Within r2SCAN+rVV10, the (103) SrPd2Si2 surface (space group No. 139) is found to have a workfunction of 3.56 eV.
the (112) ZrVSb surface (space group No. 129) was studied in r2SCAN+rVV10, where its workfunction equals 4.00 eV.
Within GGA-PBE, the (211) ThRu surface (space group No. 221) is found to have a workfunction of 2.99 eV.
Experiment gives NiSi2 (Fm-3m) a work function of 5.03 eV. the (011) nickel disilicide surface (space group No. 58) (NSP calculation) was studied in r²SCAN, where its workfunction equals 4.68 eV.